DFT results

Within r²SCAN+U, a substitutionally disordered alloy of Sr₂Co₀.₂₅Ca₀.₇₅WO₆ (No. 2) is found to have a formation energy per atom of -2.94 eV per atom.
A substitutionally disordered alloy of Zr₀.₃₇₁Hf₀.₆₂₉S₂ (No. 164) was studied in HSE06, where its calculated energy gap including spin-orbit interaction equals 1.76 eV, its calculated min. direct Eg (sampled k-points) equals 2.65 eV and its calculated bowing parameter b of the energy gap equals 0.11 eV.